* rock-salt ZrN in Fm-3m, +3% uniaxial strain along [111], other dimensions held: PET-OMat-S (machine-learned potential) (remark: without LO-TO splitting) highest Γ-point phonon frequency 440 cm-1